Relaxed structures from a DFT study of the reaction AlMe2(OiPr) → AlMe(OiPr)* + Me* (dissociative adsorption) on bare monoclinic ZrO2(-111)

They can include metastable forms, forms that only their symmetry keeps from distorting, and reference structures, such as a clean host or a free molecule. Many lattices were held, and may come from another functional. Learned potentials proposed many of the starting structures, and made any amorphous part.

A slab (1 Al, 5 C, 13 H, 73 O and 36 Zr atoms), relaxed in r2SCAN+rVV10 with the first 36 atoms held:
128
Lattice="11.9703 0 0 -4.9808 11.1149 0 0 0 27.5" pbc="T T F"
O 8.003 3.232 6
O 2.352 6.937 6
O -3.298 10.642 6
O 10.682 0.442 6.446
O 5.031 4.147 6.446
O -0.619 7.852 6.446
O 4.436 0.532 6.537
O -1.214 4.237 6.537
O 5.106 7.942 6.537
O 8.232 0.659 6.926
Zr 9.528 2.347 6.899
O 2.582 4.364 6.926
Zr 3.877 6.052 6.899
O -3.069 8.069 6.926
Zr -1.773 9.757 6.899
O 1.8 2.027 7.142
O 8.12 5.732 7.142
O 2.47 9.437 7.142
Zr 3.832 2.599 7.155
Zr -1.819 6.304 7.155
Zr 4.501 10.009 7.155
Zr 6.307 0.128 7.431
Zr 0.589 0.353 7.428
Zr 0.657 3.833 7.431
Zr 6.909 4.058 7.428
Zr 6.976 7.538 7.431
Zr 1.258 7.763 7.428
O 5.876 2.143 7.948
O 0.226 5.848 7.948
O 6.546 9.553 7.948
O -0.562 2.257 8.149
O 5.758 5.962 8.149
O 0.108 9.667 8.149
O 8.593 3.098 8.498
O 2.943 6.803 8.498
O -2.708 10.508 8.498
O 3.782 2.964 9.137
O -1.878 6.674 9.145
O 4.446 10.364 9.141
O 6.697 0.215 9.514
O 1.038 3.923 9.512
O 7.371 7.625 9.519
O 0.238 0.298 9.739
O 6.565 4.01 9.742
O 0.915 7.721 9.741
Zr 6.218 9.471 10.048
Zr 5.544 2.069 10.051
Zr -0.131 5.791 10.078
O 4.246 0.478 10.181
O -1.409 4.172 10.19
O 4.92 7.881 10.193
Zr -0.276 2.299 10.28
Zr 6.052 6.005 10.29
Zr 0.385 9.71 10.3
Zr 8.616 3.606 10.522
Zr 2.971 7.299 10.503
Zr -2.686 11.025 10.505
O 9.739 1.72 10.609
O 4.098 5.427 10.608
O -1.558 9.149 10.625
Zr 2.795 3.832 10.747
Zr 8.457 0.133 10.753
Zr -2.814 7.52 10.805
O 1.771 1.903 11.048
O 8.098 5.596 11.087
O 2.449 9.297 11.076
O 7.294 1.972 11.305
O 1.658 5.682 11.286
O -3.997 9.385 11.303
O 4.561 2.927 11.677
O -1.099 6.631 11.693
O 5.227 10.337 11.675
O -0.251 2.827 12.3
O 6.077 6.53 12.314
O 0.439 10.282 12.318
O 3.274 7.361 12.65
O -2.399 11.11 12.641
O 8.9 3.633 12.659
O 2.459 3.761 12.847
O 8.11 0.042 12.862
O -3.181 7.459 12.922
Zr 2.155 9.201 13.275
Zr 1.418 1.865 13.356
Zr 7.677 2.055 13.386
Zr 7.768 5.541 13.368
Zr 2.018 5.767 13.361
Zr -3.637 9.497 13.358
O 0.896 7.58 13.501
O 0.206 0.182 13.616
O 6.535 3.864 13.636
Zr 4.512 3.315 13.655
Zr 5.172 10.717 13.658
Zr -1.134 7.03 13.829
Zr -1.19 3.564 13.907
O 0.124 5.24 13.913
Zr 5.15 7.252 13.923
O 6.426 8.96 13.943
Zr -0.595 11.004 13.887
O 5.775 1.51 13.971
O -1.759 9.177 14.171
O 9.55 1.654 14.274
O 3.304 1.769 14.335
O 3.911 5.363 14.252
O -2.349 5.413 14.371
O 3.957 9.156 14.355
O 0.329 2.657 14.802
O 6.664 6.348 14.813
O 0.953 9.897 14.819
O -0.57 7.537 15.915
Al 0.297 9.143 16.312
H -1.758 11 16.265
H 8.833 6.619 16.406
H -1.233 4.915 16.576
C -0.983 10.561 16.914
H -2.877 8.255 17.049
C -1.129 6.991 17.143
H 2.726 8.918 17.091
H 0.356 5.418 17.189
C -2.632 7.198 17.183
H 4.551 0.298 17.331
C -0.722 5.541 17.313
C 1.756 8.699 17.556
H -1.567 10.153 17.75
H 1.781 7.647 17.862
H -0.676 7.562 17.969
H -3.029 6.879 18.151
H -1.002 5.185 18.307
H 1.718 9.289 18.479

A slab (1 Al, 5 C, 13 H, 73 O and 36 Zr atoms), relaxed in r2SCAN+rVV10 with the first 36 atoms held:
128
Lattice="11.9703 0 0 -4.9808 11.1149 0 0 0 27.5" pbc="T T F"
O 8.003 3.232 6
O 2.352 6.937 6
O -3.298 10.642 6
O 10.682 0.442 6.446
O 5.031 4.147 6.446
O -0.619 7.852 6.446
O 4.436 0.532 6.537
O -1.214 4.237 6.537
O 5.106 7.942 6.537
O 8.232 0.659 6.926
Zr 9.528 2.347 6.899
O 2.582 4.364 6.926
Zr 3.877 6.052 6.899
O -3.069 8.069 6.926
Zr -1.773 9.757 6.899
O 1.8 2.027 7.142
O 8.12 5.732 7.142
O 2.47 9.437 7.142
Zr 3.832 2.599 7.155
Zr -1.819 6.304 7.155
Zr 4.501 10.009 7.155
Zr 6.307 0.128 7.431
Zr 0.589 0.353 7.428
Zr 0.657 3.833 7.431
Zr 6.909 4.058 7.428
Zr 6.976 7.538 7.431
Zr 1.258 7.763 7.428
O 5.876 2.143 7.948
O 0.226 5.848 7.948
O 6.546 9.553 7.948
O -0.562 2.257 8.149
O 5.758 5.962 8.149
O 0.108 9.667 8.149
O 8.593 3.098 8.498
O 2.943 6.803 8.498
O -2.708 10.508 8.498
O 3.768 2.929 9.14
O 4.455 10.358 9.138
O -1.888 6.644 9.152
O 6.688 0.215 9.518
O 1.033 3.92 9.514
O 7.368 7.622 9.521
O 0.243 0.292 9.743
O 6.559 4.002 9.735
O 0.916 7.715 9.745
Zr 5.542 2.065 10.052
Zr -0.13 5.788 10.077
Zr 6.222 9.47 10.05
O -1.4 4.174 10.246
O 4.929 7.878 10.226
O 4.264 0.465 10.277
Zr -0.272 2.286 10.284
Zr 6.045 5.994 10.286
Zr 0.384 9.699 10.34
Zr 8.611 3.597 10.52
Zr 2.966 7.294 10.489
Zr -2.68 11.007 10.524
O 9.733 1.719 10.576
O 4.078 5.425 10.574
O -1.586 9.138 10.569
Zr 8.461 0.133 10.738
Zr 2.79 3.827 10.748
Zr -2.822 7.518 10.801
O 2.496 9.301 11.037
O 1.777 1.89 11.063
O 8.08 5.581 11.085
O 7.292 1.965 11.303
O 1.645 5.686 11.295
O -3.995 9.378 11.318
O 4.575 2.969 11.662
O -1.063 6.701 11.701
O 5.249 10.366 11.671
O -0.291 2.705 12.319
O 6.01 6.431 12.329
O 0.41 9.985 12.372
O 3.17 7.358 12.644
O 8.869 3.612 12.657
O -2.417 11.09 12.696
O 2.439 3.748 12.836
O 8.102 0.017 12.851
O -3.245 7.388 12.902
Zr 2.169 9.227 13.245
Zr 1.415 1.832 13.373
Zr 7.664 2.029 13.39
Zr 7.71 5.495 13.37
Zr 2.017 5.734 13.379
Zr -3.624 9.463 13.375
Zr 4.501 3.294 13.642
O 0.221 0.141 13.731
O 6.534 3.815 13.736
O 0.055 5.214 13.74
Zr 5.194 10.69 13.658
Zr -1.253 6.943 13.81
O 5.747 1.455 13.876
Zr -1.207 3.519 13.904
Zr 5.123 7.234 13.93
O 6.418 8.908 13.873
O 1.061 7.522 14.101
O -1.743 9.021 14.074
Zr -0.64 11.003 14.063
O 9.535 1.627 14.276
O 3.286 1.826 14.334
O 3.883 5.351 14.253
O 3.982 9.143 14.349
O 9.558 5.368 14.4
O 0.326 2.682 14.812
O 6.627 6.344 14.824
O 1.045 9.899 14.891
Al 0.79 8.346 15.728
O -0.711 7.371 15.917
H 8.578 6.934 16.323
C -1.263 10.896 16.258
H 2.65 0.003 16.402
H -2.934 8.608 16.742
H 4.271 0.584 16.766
H -1.054 9.964 16.8
H -1.742 5.046 16.85
C -2.858 7.56 17.044
H 3.009 8.366 16.971
C -1.404 7.146 17.168
C 1.99 8.063 17.233
H -0.179 5.422 17.616
C -1.237 5.694 17.572
H 2.027 7.027 17.585
H -0.911 7.782 17.916
H 8.611 7.452 18.01
H 1.704 8.68 18.093
H -1.681 5.519 18.556

A slab (1 Al, 5 C, 13 H, 73 O and 36 Zr atoms), relaxed in r2SCAN+rVV10 with the first 36 atoms held:
128
Lattice="11.9703 0 0 -4.9808 11.1149 0 0 0 27.5" pbc="T T F"
O 8.003 3.232 6
O 2.352 6.937 6
O -3.298 10.642 6
O 10.682 0.442 6.446
O 5.031 4.147 6.446
O -0.619 7.852 6.446
O 4.436 0.532 6.537
O -1.214 4.237 6.537
O 5.106 7.942 6.537
O 8.232 0.659 6.926
Zr 9.528 2.347 6.899
O 2.582 4.364 6.926
Zr 3.877 6.052 6.899
O -3.069 8.069 6.926
Zr -1.773 9.757 6.899
O 1.8 2.027 7.142
O 8.12 5.732 7.142
O 2.47 9.437 7.142
Zr 3.832 2.599 7.155
Zr -1.819 6.304 7.155
Zr 4.501 10.009 7.155
Zr 6.307 0.128 7.431
Zr 0.589 0.353 7.428
Zr 0.657 3.833 7.431
Zr 6.909 4.058 7.428
Zr 6.976 7.538 7.431
Zr 1.258 7.763 7.428
O 5.876 2.143 7.948
O 0.226 5.848 7.948
O 6.546 9.553 7.948
O -0.562 2.257 8.149
O 5.758 5.962 8.149
O 0.108 9.667 8.149
O 8.593 3.098 8.498
O 2.943 6.803 8.498
O -2.708 10.508 8.498
O 3.775 2.948 9.138
O -1.875 6.666 9.141
O 4.45 10.37 9.136
O 6.691 0.218 9.517
O 1.041 3.922 9.509
O 7.368 7.627 9.516
O 0.242 0.3 9.739
O 6.561 4.007 9.735
O 0.911 7.719 9.746
Zr 6.215 9.477 10.05
Zr 5.545 2.069 10.05
Zr -0.114 5.782 10.055
O 4.251 0.473 10.224
O -1.403 4.177 10.188
O 4.924 7.878 10.189
Zr -0.276 2.295 10.286
Zr 6.045 5.998 10.29
Zr 0.388 9.713 10.332
Zr 8.618 3.61 10.519
Zr 2.97 7.307 10.502
Zr -2.683 11.013 10.519
O 9.747 1.721 10.614
O 4.09 5.428 10.597
O -1.567 9.136 10.612
Zr 8.455 0.133 10.749
Zr 2.797 3.835 10.746
Zr -2.847 7.531 10.771
O 1.777 1.89 11.065
O 8.095 5.591 11.071
O 2.462 9.301 11.059
O 7.299 1.981 11.299
O 1.65 5.687 11.287
O -3.997 9.393 11.307
O 4.57 2.954 11.663
O -1.096 6.636 11.681
O 5.218 10.326 11.664
O -0.245 2.85 12.299
O 6.067 6.511 12.314
O 0.43 10.186 12.357
O 3.265 7.357 12.642
O 8.903 3.636 12.662
O -2.375 11.077 12.698
O 2.463 3.769 12.838
O 8.117 0.047 12.851
O -3.215 7.445 12.862
Zr 1.42 1.859 13.346
Zr 2.145 9.207 13.285
Zr 7.682 2.056 13.381
Zr 7.76 5.542 13.382
Zr 2.029 5.769 13.367
Zr -3.613 9.468 13.378
O 0.197 0.182 13.533
Zr 4.513 3.323 13.64
O 0.905 7.57 13.594
Zr 5.178 10.717 13.645
O 6.545 3.862 13.671
Zr -1.135 7.011 13.682
O 5.755 1.516 13.894
Zr -1.189 3.56 13.913
O 0.129 5.233 13.919
Zr 5.147 7.26 13.92
O 6.447 8.964 13.945
Zr -0.59 11.029 13.988
O -1.716 9.022 14.164
O 9.551 1.653 14.273
O 3.293 1.811 14.335
O 3.908 5.376 14.261
O 3.984 9.147 14.344
O -2.34 5.442 14.362
O 0.324 2.633 14.803
O 6.663 6.364 14.815
O 1.1 9.989 14.844
H -3.51 10.941 15.634
H 0.396 7.1 16.189
O -0.813 10.884 16.152
H -1.234 7.788 16.4
Al 0.549 9.686 16.522
C -3.178 10.638 16.637
C -0.189 7.849 16.743
H -3.064 9.551 16.682
H 2.985 1.297 16.82
C 3.103 0.222 17.001
H -3.983 10.939 17.313
H 7.06 0.277 17.701
H 2.823 9.8 17.679
H -0.2 7.487 17.778
C 1.868 10.322 17.824
C -1.509 11.102 18.455
H 4.412 0.483 18.702
H -1.404 10.031 18.66
H 1.585 10.166 18.87
H 2.691 0.38 19.111

A slab (1 Al, 5 C, 13 H, 73 O and 36 Zr atoms), relaxed in r2SCAN+rVV10 with the first 36 atoms held:
128
Lattice="11.9703 0 0 -4.9808 11.1149 0 0 0 27.5" pbc="T T F"
O 8.003 3.232 6
O 2.352 6.937 6
O -3.298 10.642 6
O 10.682 0.442 6.446
O 5.031 4.147 6.446
O -0.619 7.852 6.446
O 4.436 0.532 6.537
O -1.214 4.237 6.537
O 5.106 7.942 6.537
O 8.232 0.659 6.926
Zr 9.528 2.347 6.899
O 2.582 4.364 6.926
Zr 3.877 6.052 6.899
O -3.069 8.069 6.926
Zr -1.773 9.757 6.899
O 1.8 2.027 7.142
O 8.12 5.732 7.142
O 2.47 9.437 7.142
Zr 3.832 2.599 7.155
Zr -1.819 6.304 7.155
Zr 4.501 10.009 7.155
Zr 6.307 0.128 7.431
Zr 0.589 0.353 7.428
Zr 0.657 3.833 7.431
Zr 6.909 4.058 7.428
Zr 6.976 7.538 7.431
Zr 1.258 7.763 7.428
O 5.876 2.143 7.948
O 0.226 5.848 7.948
O 6.546 9.553 7.948
O -0.562 2.257 8.149
O 5.758 5.962 8.149
O 0.108 9.667 8.149
O 8.593 3.098 8.498
O 2.943 6.803 8.498
O -2.708 10.508 8.498
O 3.769 2.937 9.138
O -1.879 6.654 9.14
O 4.446 10.362 9.138
O 6.689 0.216 9.521
O 1.039 3.92 9.51
O 7.363 7.623 9.515
O 0.244 0.298 9.738
O 6.562 4.005 9.734
O 0.913 7.718 9.743
Zr 6.214 9.478 10.05
Zr 5.545 2.069 10.053
Zr -0.113 5.777 10.05
O -1.402 4.177 10.211
O 4.927 7.878 10.211
O 4.258 0.468 10.257
Zr -0.276 2.29 10.286
Zr 6.042 5.993 10.292
Zr 0.386 9.706 10.336
Zr 8.613 3.602 10.524
Zr 2.967 7.305 10.502
Zr -2.683 11.005 10.522
O 9.743 1.721 10.599
O 4.081 5.431 10.579
O -1.577 9.129 10.586
Zr 2.793 3.837 10.749
Zr 8.454 0.136 10.755
Zr -2.855 7.529 10.763
O 1.778 1.883 11.072
O 8.095 5.586 11.077
O 2.463 9.301 11.067
O 7.3 1.981 11.308
O 1.644 5.69 11.293
O -4.001 9.389 11.309
O 4.572 2.989 11.645
O -1.08 6.662 11.669
O 5.232 10.345 11.662
O -0.257 2.81 12.303
O 6.05 6.463 12.326
O 0.388 10.078 12.377
O 3.244 7.349 12.645
O 8.88 3.623 12.676
O -2.379 11.046 12.697
O 2.458 3.766 12.839
O 8.115 0.039 12.851
O -3.207 7.438 12.856
Zr 2.142 9.196 13.296
Zr 1.414 1.846 13.354
Zr 7.673 2.041 13.411
Zr 7.747 5.524 13.393
Zr 2.025 5.767 13.383
Zr -3.614 9.451 13.39
O 0.217 0.159 13.609
Zr 4.505 3.302 13.626
Zr 5.185 10.703 13.644
O 5.704 1.489 13.747
O 6.541 3.838 13.73
Zr -1.14 6.997 13.656
O 0.91 7.564 13.729
Zr -1.197 3.542 13.91
O 0.105 5.224 13.873
Zr 5.136 7.242 13.927
O 6.44 8.936 13.908
Zr -0.603 10.997 13.999
O 9.591 1.634 14.24
O -1.737 9.01 14.25
O 3.283 1.798 14.325
O 3.896 5.375 14.274
O 3.989 9.139 14.349
O -2.342 5.444 14.363
O 0.332 2.652 14.804
O 6.661 6.363 14.822
O 1.187 10.11 14.827
H 1.658 0.012 15.84
H 6.674 2.069 16.238
O -0.632 11.092 16.177
H 8.169 1.108 16.258
Al 1.131 10.655 16.528
C 7.173 1.208 16.713
H 3.253 1.611 16.77
C -2.941 10.965 16.856
H -2.831 9.89 17.032
C 3.368 0.557 17.053
H 1.283 0.25 17.535
H 2.348 8.68 17.611
H 7.366 1.514 17.748
H 0.611 8.444 17.758
C 1.402 9.201 17.813
C 3.844 0.464 18.491
H 4.809 0.964 18.618
H -1.035 10.536 18.8
H 1.453 9.537 18.855
H 3.128 0.955 19.155

A slab (1 Al, 5 C, 13 H, 73 O and 36 Zr atoms), relaxed in r2SCAN+rVV10 with the first 36 atoms held:
128
Lattice="11.9703 0 0 -4.9808 11.1149 0 0 0 27.5" pbc="T T F"
O 8.003 3.232 6
O 2.352 6.937 6
O -3.298 10.642 6
O 10.682 0.442 6.446
O 5.031 4.147 6.446
O -0.619 7.852 6.446
O 4.436 0.532 6.537
O -1.214 4.237 6.537
O 5.106 7.942 6.537
O 8.232 0.659 6.926
Zr 9.528 2.347 6.899
O 2.582 4.364 6.926
Zr 3.877 6.052 6.899
O -3.069 8.069 6.926
Zr -1.773 9.757 6.899
O 1.8 2.027 7.142
O 8.12 5.732 7.142
O 2.47 9.437 7.142
Zr 3.832 2.599 7.155
Zr -1.819 6.304 7.155
Zr 4.501 10.009 7.155
Zr 6.307 0.128 7.431
Zr 0.589 0.353 7.428
Zr 0.657 3.833 7.431
Zr 6.909 4.058 7.428
Zr 6.976 7.538 7.431
Zr 1.258 7.763 7.428
O 5.876 2.143 7.948
O 0.226 5.848 7.948
O 6.546 9.553 7.948
O -0.562 2.257 8.149
O 5.758 5.962 8.149
O 0.108 9.667 8.149
O 8.593 3.098 8.498
O 2.943 6.803 8.498
O -2.708 10.508 8.498
O 3.775 2.947 9.138
O -1.875 6.665 9.141
O 4.45 10.369 9.137
O 6.691 0.217 9.517
O 1.041 3.921 9.51
O 7.367 7.627 9.516
O 0.242 0.3 9.739
O 6.561 4.007 9.735
O 0.911 7.718 9.746
Zr 6.215 9.478 10.05
Zr 5.545 2.07 10.051
Zr -0.114 5.781 10.054
O 4.252 0.472 10.226
O -1.403 4.177 10.191
O 4.924 7.878 10.193
Zr -0.277 2.294 10.286
Zr 6.044 5.998 10.29
Zr 0.387 9.713 10.333
Zr 8.618 3.61 10.52
Zr 2.97 7.306 10.503
Zr -2.683 11.013 10.52
O 9.746 1.721 10.612
O 4.089 5.427 10.595
O -1.567 9.136 10.611
Zr 8.454 0.133 10.75
Zr 2.797 3.834 10.748
Zr -2.848 7.531 10.769
O 1.777 1.889 11.065
O 8.095 5.591 11.07
O 2.462 9.301 11.061
O 7.299 1.98 11.299
O 1.65 5.686 11.288
O -3.996 9.394 11.306
O 4.57 2.955 11.664
O -1.094 6.638 11.679
O 5.221 10.329 11.664
O -0.247 2.841 12.301
O 6.064 6.504 12.315
O 0.427 10.179 12.36
O 3.262 7.356 12.643
O 8.901 3.635 12.662
O -2.375 11.076 12.698
O 2.462 3.767 12.84
O 8.117 0.045 12.851
O -3.214 7.443 12.86
Zr 1.42 1.857 13.35
Zr 2.145 9.205 13.287
Zr 7.682 2.055 13.381
Zr 7.759 5.54 13.383
Zr 2.028 5.767 13.369
Zr -3.612 9.467 13.378
O 0.201 0.178 13.549
Zr 4.513 3.32 13.642
O 0.905 7.568 13.607
Zr 5.179 10.714 13.646
O 6.545 3.859 13.675
Zr -1.136 7.008 13.679
O 5.755 1.514 13.891
Zr -1.19 3.558 13.915
O 0.125 5.231 13.913
Zr 5.146 7.258 13.921
O 6.445 8.959 13.936
Zr -0.59 11.026 13.994
O -1.719 9.022 14.169
O 9.554 1.653 14.269
O 3.294 1.808 14.339
O 3.907 5.373 14.263
O 3.984 9.146 14.346
O -2.34 5.441 14.363
O 0.325 2.635 14.805
O 6.663 6.364 14.816
O 1.106 9.992 14.847
H -3.507 10.944 15.679
O -0.8 10.883 16.16
H 0.509 7.097 16.299
H -1.151 7.749 16.329
Al 0.569 9.694 16.53
H -3.044 9.558 16.723
C -3.16 10.646 16.678
H 3.011 1.303 16.837
C -0.143 7.851 16.764
C 3.128 0.228 17.021
H -3.952 10.949 17.367
H 2.86 9.848 17.629
H 7.049 0.296 17.751
H -0.247 7.534 17.809
C 1.894 10.331 17.827
C -1.469 11.112 18.47
H 4.459 0.486 18.706
H -1.371 10.041 18.681
H 1.649 10.116 18.872
H 2.74 0.402 19.13

A slab (1 Al, 5 C, 13 H, 73 O and 36 Zr atoms), relaxed in r2SCAN+rVV10 with the first 36 atoms held:
128
Lattice="11.9703 0 0 -4.9808 11.1149 0 0 0 27.5" pbc="T T F"
O 8.003 3.232 6
O 2.352 6.937 6
O -3.298 10.642 6
O 10.682 0.442 6.446
O 5.032 4.147 6.446
O -0.619 7.852 6.446
O 4.436 0.532 6.537
O -1.214 4.237 6.537
O 5.106 7.942 6.537
O 8.232 0.659 6.926
Zr 9.528 2.347 6.899
O 2.582 4.364 6.926
Zr 3.877 6.052 6.899
O -3.069 8.069 6.926
Zr -1.773 9.757 6.899
O 1.8 2.027 7.142
O 8.12 5.732 7.142
O 2.47 9.437 7.142
Zr 3.832 2.599 7.155
Zr -1.819 6.304 7.155
Zr 4.501 10.009 7.155
Zr 6.307 0.128 7.431
Zr 0.589 0.353 7.428
Zr 0.657 3.833 7.431
Zr 6.909 4.058 7.428
Zr 6.976 7.538 7.431
Zr 1.258 7.762 7.428
O 5.876 2.143 7.948
O 0.226 5.848 7.948
O 6.546 9.553 7.948
O -0.562 2.257 8.149
O 5.758 5.962 8.149
O 0.108 9.667 8.149
O 8.593 3.098 8.498
O 2.943 6.803 8.498
O -2.708 10.508 8.498
O 3.774 2.946 9.138
O -1.876 6.664 9.14
O 4.449 10.369 9.137
O 6.69 0.217 9.518
O 1.041 3.921 9.509
O 7.366 7.627 9.515
O 0.242 0.3 9.739
O 6.56 4.006 9.735
O 0.911 7.718 9.747
Zr 6.214 9.478 10.05
Zr 5.544 2.069 10.05
Zr -0.114 5.781 10.054
O 4.252 0.472 10.229
O -1.403 4.177 10.193
O 4.924 7.879 10.194
Zr -0.277 2.294 10.287
Zr 6.044 5.997 10.29
Zr 0.387 9.713 10.333
Zr 8.617 3.609 10.519
Zr 2.969 7.306 10.503
Zr -2.683 11.012 10.52
O 9.745 1.721 10.611
O 4.088 5.427 10.595
O -1.568 9.136 10.609
Zr 2.796 3.834 10.749
Zr 8.455 0.133 10.75
Zr -2.849 7.531 10.768
O 1.776 1.889 11.066
O 8.094 5.59 11.07
O 2.462 9.3 11.062
O 7.299 1.98 11.299
O 1.649 5.686 11.289
O -3.998 9.394 11.306
O 4.569 2.956 11.663
O -1.094 6.64 11.678
O 5.221 10.331 11.665
O -0.249 2.838 12.302
O 6.063 6.502 12.315
O 0.425 10.175 12.36
O 3.261 7.354 12.644
O 8.9 3.634 12.662
O -2.378 11.074 12.699
O 2.461 3.767 12.84
O 8.116 0.045 12.852
O -3.216 7.442 12.859
Zr 2.144 9.204 13.288
Zr 1.418 1.856 13.351
Zr 7.681 2.055 13.381
Zr 7.758 5.539 13.382
Zr 2.027 5.767 13.371
Zr -3.614 9.464 13.378
O 0.2 0.177 13.556
Zr 4.511 3.32 13.642
O 0.905 7.567 13.617
Zr 5.178 10.714 13.648
O 6.544 3.858 13.677
Zr -1.137 7.008 13.677
O 5.752 1.514 13.887
Zr -1.191 3.557 13.915
O 0.123 5.23 13.909
Zr 5.145 7.257 13.92
O 6.443 8.958 13.935
Zr -0.592 11.025 13.991
O -1.719 9.02 14.168
O 9.552 1.652 14.272
O 3.292 1.807 14.337
O 3.906 5.372 14.265
O 3.983 9.146 14.346
O -2.342 5.441 14.362
O 0.325 2.637 14.806
O 6.661 6.362 14.815
O 1.107 9.998 14.846
H -3.525 10.851 15.692
O -0.806 10.885 16.155
H -1.1 7.719 16.307
H 0.569 7.102 16.379
Al 0.573 9.709 16.531
C -3.153 10.581 16.691
H 2.955 1.285 16.785
C -0.116 7.86 16.785
H -2.994 9.5 16.751
C 3.109 0.222 17.005
H -3.948 10.864 17.386
H 7.052 0.333 17.714
H 2.854 9.874 17.665
H -0.269 7.579 17.834
C 1.888 10.372 17.825
C 3.51 0.057 18.459
H 4.44 0.589 18.668
H -1.329 10.114 18.706
H 1.618 10.197 18.872
H 2.73 0.453 19.113

A slab (1 Al, 5 C, 13 H, 73 O and 36 Zr atoms), relaxed in r2SCAN+rVV10 with the first 36 atoms held:
128
Lattice="11.9703 0 0 -4.9808 11.1149 0 0 0 27.5" pbc="T T F"
O 8.003 3.232 6
O 2.352 6.937 6
O -3.298 10.642 6
O 10.682 0.442 6.446
O 5.031 4.147 6.446
O -0.619 7.852 6.446
O 4.436 0.532 6.537
O -1.214 4.237 6.537
O 5.106 7.942 6.537
O 8.232 0.659 6.926
Zr 9.528 2.347 6.899
O 2.582 4.364 6.926
Zr 3.877 6.052 6.899
O -3.069 8.069 6.926
Zr -1.773 9.757 6.899
O 1.8 2.027 7.142
O 8.12 5.732 7.142
O 2.47 9.437 7.142
Zr 3.832 2.599 7.155
Zr -1.819 6.304 7.155
Zr 4.501 10.009 7.155
Zr 6.307 0.128 7.431
Zr 0.589 0.353 7.428
Zr 0.657 3.833 7.431
Zr 6.909 4.058 7.428
Zr 6.976 7.538 7.431
Zr 1.258 7.763 7.428
O 5.876 2.143 7.948
O 0.226 5.848 7.948
O 6.546 9.553 7.948
O -0.562 2.257 8.149
O 5.758 5.962 8.149
O 0.108 9.667 8.149
O 8.593 3.098 8.498
O 2.943 6.803 8.498
O -2.708 10.508 8.498
O 3.763 2.928 9.138
O -1.88 6.632 9.141
O 4.438 10.346 9.134
O 6.674 0.205 9.515
O 1.045 3.93 9.519
O 7.358 7.612 9.516
O 0.247 0.294 9.744
O 6.557 4.001 9.716
O 0.912 7.707 9.732
Zr 5.548 2.06 10.056
Zr -0.111 5.776 10.053
Zr 6.202 9.484 10.054
O -1.393 4.17 10.238
O 4.262 0.455 10.308
Zr -0.263 2.29 10.288
Zr 6.046 5.969 10.274
O 4.942 7.865 10.256
Zr 0.372 9.69 10.328
Zr 8.611 3.569 10.521
Zr 2.979 7.308 10.5
O -1.604 9.115 10.546
Zr -2.687 10.992 10.535
O 9.755 1.718 10.58
O 4.075 5.443 10.575
Zr 8.441 0.158 10.744
Zr 2.797 3.834 10.76
Zr -2.864 7.523 10.756
O 2.453 9.297 11.045
O 1.8 1.871 11.077
O 8.104 5.555 11.061
O 7.298 1.987 11.284
O 1.668 5.733 11.32
O -4.024 9.378 11.326
O 4.581 3.018 11.623
O 5.215 10.362 11.649
O -1.08 6.67 11.664
O -0.211 2.798 12.297
O 6.041 6.294 12.348
O 0.326 9.905 12.381
O 8.87 3.598 12.698
O -2.429 11.004 12.726
O 8.067 0.039 12.807
O 2.471 3.77 12.842
O -3.27 7.388 12.827
O 3.3 7.459 12.756
Zr 2.056 9.206 13.239
Zr 7.824 5.435 13.332
Zr 1.422 1.815 13.38
Zr 2.044 5.779 13.403
Zr -3.669 9.407 13.405
Zr 7.659 1.995 13.515
O 5.644 1.45 13.643
Zr 4.515 3.26 13.61
Zr -1.133 6.997 13.646
Zr 5.172 10.744 13.635
O 0.223 0.103 13.707
O 6.558 3.788 13.769
O 0.921 7.547 13.789
Zr -1.163 3.532 13.893
O 0.149 5.209 13.859
O 6.264 8.88 13.876
Zr 5.227 7.059 13.954
O 9.739 1.609 14.073
Zr -0.665 10.998 14.069
O -1.804 8.919 14.2
O 3.27 1.815 14.334
O -2.3 5.431 14.341
O 3.909 5.355 14.309
O 0.341 2.642 14.814
O 6.76 6.275 14.833
O 3.728 9.643 14.755
O 1.146 10.131 14.84
O 7.618 1.205 15.644
H 8.752 3.738 15.943
Al 2.534 10.509 15.855
H 6.28 3.585 16.223
C -1.314 10.851 16.238
H -2.409 10.945 16.328
H 9.821 2.441 16.587
C 8.89 2.993 16.74
H -1.015 9.903 16.695
H 4.083 0.561 16.831
C 7.695 2.057 16.817
H 5.54 2.136 16.969
C 6.392 2.819 16.998
H 7.836 1.392 17.677
H 8.973 3.566 17.667
C 2.586 9.933 17.711
H 2.467 8.844 17.767
H 6.388 3.33 17.965
H 3.523 10.171 18.228
H 1.771 10.365 18.302
